1. amorphous SiO$_{2}$ with 2.1 OSiMe3 and 2.1 OH per nm², with adsorbed CO, coverage 0.69 per nm², reacted: C2H3O (with CH3 from the surface, on Si): rev-vdW-DF2//r2SCAN+rVV10 (remark: not checked against measurements; one small patch, and a learned potential made the glass; the surface is metastable, as it has a lower form; other products may be lower) reactive adsorption energy from the gas (negative if exothermic) -0.25 eV
2. fluorite CoSi$_{2}$ Σ11 (113)[1$\bar{1}$0] symmetric tilt boundary with Mn replacing Co, 2.13 solute atoms per nm²: r2SCAN meta-GGA minimum Mn-Si distance 2.32 angstrom, minimum Mn-Co distance 2.63 angstrom, solute-induced expansion normal to the boundary (relative to the clean boundary) 0.02 angstrom
3. two-atom system of uncharged Ar and Os in free space, lowest electronic state found, relative to the separate atoms: scalar-relativistic LDA (remark: not checked against measurements; lacks spin-orbit coupling, which matters here) E$_{int}$ at R = 2.8 Å -0.035 eV, E$_{int}$ at R = 3 Å -0.066 eV, E$_{int}$ at R = 3.25 Å -0.076 eV
4. CO on the (321) surface of molybdenum: r2SCAN+rVV10//rev-vdW-DF2 (remark: the same calculation in rev-vdW-DF2 missed its lab check) binding energy to the surface (negative if bound) -2.42 eV, formation energy taking CH$_{4}$(g), H$_{2}$O(g) and H$_{2}$(g) as reference states 0.65 eV
5. EtI adsorbed on bare Cu(111), coverage 1.14 per nm², intact: rev-vdW-DF2 minimum I-Cu distance between adsorbate I and surface Cu 2.76 angstrom
6. gas-phase ion-pair formation e⁻ + SeMeCl → SeMe⁺ + Cl⁻ + e⁻: PBE0-D3(BJ)//ωB97X-D3(BJ) (remark: not checked against measurements) thermochemical onset at 0 K 7.94 eV
7. In(EtCp) adsorbed on hydroxylated α-Al2O3(0001), with 15.3 bridging OH per nm², coverage 0.73 per nm², intact: r2SCAN+rVV10 adsorption-induced deformation energy of the surface 0.03 eV, adsorbate preparation energy 0.05 eV, interaction energy between the deformed adsorbate and the deformed surface -0.81 eV, nonlocal vdW term of the adsorption energy -0.44 eV
8. bare W(110), bis(ethylcyclopentadienyl)ruthenium adsorbed on a full inhibitor layer of trimethoxy(propyl)silane (bound by Si(nPr)(OMe)3 → SiC5H13O2* + CH2O* + ½ H2; 2.0 per nm²), 1.48 nm² cell: optB88-vdW//r2SCAN+rVV10 (remark: not checked against measurements) energy of molecular adsorption, with negative values meaning bound -1.30 eV
9. CoSi [P213], Pd on Si's site: r2SCAN + defect scattering theory (remark: not checked against measurements; only the initial slope, as a whole at.% may add far less; may not be converged with the cell's size; it's magnetic in only some functionals) Δρ$_{0}$/c in the dilute limit 1150 μΩ cm per at.%
10. amorphous In-Ga-Zn oxide (In:Ga:Zn = 1:1:2), In atom (bonded to 5 O; 2.65 Å from the defect) at interstitial H (charge +1; as a hydroxyl; nearest metals In at 2.5 Å, In at 2.6 Å, Zn at 2.7 Å, In at 2.8 Å and Zn at 2.8 Å): r2SCAN meta-GGA (remark: not checked against measurements; a learned potential made the glass; without the cell's charged background, about 0.2 eV higher per unit of positive charge; with the core hole its sign may differ) In 1s BE shift (initial state only) vs. mean In BE of the defect-free film 0.16 eV, change in the atom's initial-state In 1s binding energy on introducing the defect 0.09 eV
11. the reaction CH3CH* → CH3C* + H* on Ru(10-15): harmonic transition-state theory on r2SCAN+rVV10//rev-vdW-DF2 (remark: the same calculation in rev-vdW-DF2 missed its lab check on barriers) log10(k$_{f}$/s⁻¹) at 200 °C 10.8, log10(k$_{f}$/s⁻¹) at 300 °C 11.2, log10(k$_{f}$/s⁻¹) at 400 °C 11.4, log10 k$_{b}$ (s⁻¹ per site, unit coverages) at 300 °C 4.3
12. dissociation of adsorbed cyclo[CH(SiCl$_{3}$)CHCHCHCH] into adsorbed Cp and SiCl$_{3}$ on the Si-terminated (10$\bar{1}$1) surface of hexagonal MoSi$_{2}$: rev-vdW-DF2 (remark: this method missed its lab check) activation energy (E$_{a}$) relative to the adsorbed reactant state 1.85 eV, transition-state energy referenced to the vapour-phase reactant 0.47 eV
13. NiF$_{2}$(110) facet, reaction Ni* + 2 F* + 2 Hacac(g) → Ni vacancy + Ni(acac)2(g) + 2 HF(g) at a top Ni atom (originally bonded to 5 F), 1.20 nm² cell: HSE06-D3(BJ)//r2SCAN+rVV10 (remark: r2SCAN+rVV10 missed its lab check on which materials etch; another spin state is close in energy) overall reaction energy per atom removed 3.65 eV
14. diamond cubic Si [#227], Sn–N complex (SnSi–NSi), charge -1, atom: Sn with 3 Si at 2.55 to 2.56 Å and 1 N at 2.98 Å, part of the defect: r2SCAN ΔSCF (remark: such values missed their lab check, which had only other elements; one k-point can split like atoms by about 0.3 eV) Sn 3d core-level binding energy shift relative to substitutional Sn on the Si site in charge state 0 -1.02 eV, initial-state term of ΔE$_{B}$(Sn 3d) (reference: Sn on the Si site, defect charge 0) -0.77 eV, final-state relaxation contribution to the Sn 3d BE shift (reference: Sn on the Si sublattice at charge 0) -0.25 eV
15. amorphous Si$_{2}$N$_{2}$O surface model with NH$_{2}$, OH and NH groups at respective areal densities of 1.7, 3.4 and 3.4 nm⁻², reaction N-H* + HfCl4 → N-HfCl3* + HCl, 1.18 nm² cell: r2SCAN+rVV10 (remark: its edge-sharing tetrahedra may be unusually reactive; one patch of a glass that a learned potential made; the slab has a lower form) length of the new Hf-N bond in the product 2.01 angstrom
16. gaseous Hf2(NMe2)8 in the saturated vapor over solid Hf2(NMe2)8, molecular crystal, space group C2/c, 2 formula units per primitive cell: r2SCAN-D4//rev-vdW-DF2 (remark: the same calculation in rev-vdW-DF2 missed its lab check on differences between like compounds; melting and decomposition are ignored; this method overstates metal-organics' vapor pressures, on average over tenfold; a very soft mode may overstate the entropy and pressure) gas-phase mole fraction at the 1 Torr saturation temperature 1.2e-10